First-principles data

formula  space group  expt.  method  result
Pd2Co3NiSn8  No. 1  -  r2SCAN  mass density 8.932 g/cm³; average nearest-neighbor distance 2.627 Å; lattice parameter a 6.597 Å; unit-cell parameter b 6.619 Å; lattice parameter c 6.624 Å; average distance d_avg from Ni to the 10 nearest atoms 2.685 Å
ZnCd7S2Se4Te2  No. 44  -  HSE06  mass density 5.357 g/cm³; average nearest-neighbor distance 2.599 Å; lattice parameter a 8.650 Å; unit-cell parameter b 8.694 Å; lattice parameter c 12.26 Å; average distance d_avg from Cd to the 4 nearest atoms 2.680 Å
AgCuGa2Se4  No. 82  -  HSE06  mass density 5.508 g/cm³; average nearest-neighbor distance 2.457 Å; lattice parameter a 5.822 Å; lattice parameter c 11.15 Å; average distance d_avg from Se to the 4 nearest atoms 2.489 Å
PtNi2PdGe2Si2  No. 107  -  PBEsol  mass density 9.495 g/cm³; average nearest-neighbor distance 2.393 Å; lattice parameter a 4.702 Å; lattice parameter c 19.63 Å; average distance d_avg from Ni to the 6 nearest atoms 2.469 Å; average distance d_avg from Pd to the 6 nearest atoms 2.508 Å
Ta4Nb4Ru  No. 139  -  r2SCAN  mass density 12.63 g/cm³; average nearest-neighbor distance 2.807 Å; lattice parameter a 9.795 Å; lattice parameter c 3.278 Å; average distance d_avg from Ta to the 8 nearest atoms 2.836 Å; average distance d_avg from Nb to the 8 nearest atoms 2.836 Å
Ca4Cu2S5O  No. 12  -  r2SCAN  mass density 3.299 g/cm³; average nearest-neighbor distance 2.339 Å; lattice parameter a 5.760 Å; unit-cell parameter b 14.22 Å; lattice parameter c 5.756 Å; cell angle beta (conventional cell) 98.09 degrees
Er4Co4BC3  No. 69  -  PBEsol  mass density 9.024 g/cm³; average nearest-neighbor distance 2.016 Å; lattice parameter a 7.169 Å; unit-cell parameter b 7.311 Å; lattice parameter c 13.36 Å; average distance d_avg from C to the 2 nearest atoms 1.794 Å
indium sulfide  No. 9  In2S3 (β, I41/amd): density = 4.613 g/cm³ (single crystal)  r2SCAN  mass density 4.107 g/cm³; average nearest-neighbor distance 2.461 Å; lattice parameter a 12.15 Å; unit-cell parameter b 7.004 Å; lattice parameter c 7.409 Å; cell angle beta (conventional cell) 123.3 degrees